With LAK on r2SCAN geometries, we obtain for an O atom (bonded to 1 In, 1 Ga and 1 Zn; 3.91 Å from the defect) at interstitial H (charge -1; as H on metal; nearest metals In at 1.9 Å, Zn at 2.1 Å, Ga at 2.1 Å, Zn at 2.3 Å and In at 3.1 Å) in amorphous InGaZnO4 (remark: such values missed their lab check; a learned potential made the glass; usually not the lowest form at this charge) a quadrupole coupling C_Q of ¹⁷O of 5.44 MHz.